Simulation summary

1. Al1 Ga1 Sn6 Zr10 (P-31m): MS2 (remark: doubtful: it includes the strain energy of another functional's geometry) E_form -0.7 eV per atom
2. Ag1 Cl4 Cs2 Li1 (P4mm): SevenNet-0 (machine-learned potential) (remark: doubtful: the cell and its end members may not have kept one structure) alloy formation enthalpy from the P4/nmm parent compounds CsAgCl2 and CsLiCl2 -1.989 meV per atom
3. MnNiF4 (Cmmm), neutral Mn-on-Ni antisite, 24-atom cell, from the pure elements: revPBE (remark: doubtful: it includes the strain energy of another functional's geometry) energy of formation -1.9 eV
4. NiGa2S4 (nickel thiogallate) (P-3m1), free-standing 2D crystal, 1-layer-thick film: rev-vdW-DF2 (remark: doubtful: the smearing may have much effect on the result) net magnetization 0.3 Bohr magnetons per atom
5. LT-TiPtGe, indium at the germanium position (InGe), substituted fraction x = 1/8: DFT (PBE) calculated largest gap near E_F 0.736 eV, calculated HOMO-LUMO gap 0.000 eV
6. Sb4 Se1 Te5 (P1), neutral hydrogen interstitial (H_i), 30-atom supercell, referenced to the pure elements: MACE-MPA-0+D3(BJ) (machine-learned potential) energy of formation 0.5 eV
7. Ge1 Si3 Ti4 (P2/m), neutral silicon-site vacancy (VSi) (site 2 of 3), 32-atom supercell: DFT-LDA electronic density of states near the Fermi level (within about 0.4 eV) 0.677 states/eV per atom
8. Ca1 H2 O2, fluorine at the oxygen position (FO) in a sheet, with 12.5% fluorine: DFT (PBE) (remark: doubtful) E_vac − E_CBM 1.8 eV
9. hexagonal tungsten mononitride(11-20) (P-6m2), 10.0 Å thick film: DFT (PBE) WF 4.5 eV [observed: WN (phase not stated): work function 5 eV]
10. Ge2 O6 Sn1 (C2): DFT (PBEsol) E_form -1.6 eV per atom
11. Al5PSbAs3 (Cm): DFT (PBEsol) density ρ 3.615 g/cm³, mean NN distance 2.447 Å, unit-cell parameter a 21.10 Å, b-axis length 4.056 Å, lattice constant c 5.716 Å, conventional unit-cell parameter β 105.7 degrees
12. K1 Li6 Na1 O8 Pb2 (P1): r2SCAN meta-GGA density ρ 4.992 g/cm³, mean NN distance 2.017 Å, unit-cell parameter a 5.840 Å, b-axis length 5.970 Å, lattice constant c 6.783 Å, average distance from K to the nearest atom 2.536 Å
13. Fe2As (diiron arsenide) (P4/nmm), (100)-oriented surface, 3.6 Å thick film: DFT (PBEsol) mean NN distance 2.358 Å, film thickness (nucleus to nucleus) 2.645 Å, min. internuclear distance 2.289 Å
14. C2 Mo1 Ta1 (P-6m2): r2SCAN+rVV10 electronic density of states near the Fermi level (within about 0.4 eV) 0.479 states/eV per atom
15. sidorenkite (Na3MnCPO7): DFT (PBEsol) net magnetization 0.4 Bohr magnetons per atom
16. HfTa4C5 (R-3m): r2SCAN+D3(BJ) electronic density of states near the Fermi level (within about 0.4 eV) 0.272 states/eV per atom